DFT results

HfVZn (P4/nmm) by GGA-PBEsol -> lowest optical phonon at the zone centre (negative if imaginary) 81.16 cm⁻¹